First-principles data

| formula | symmetry | theory | electron band mass [m_e] |
|---|---|---|---|
| tetragonal K₄OCl₂ | I4/mmm, tetragonal | N12 | 0.49 |
| orthorhombic Cu₂BeBr₂Cl₂ | Fmm2, orthorhombic | LDA | 0.30 |
| half-Heusler PtYSb | - | LDA | 0.06 |
| YAlCO | R-3m | SOGGA | 0.36 |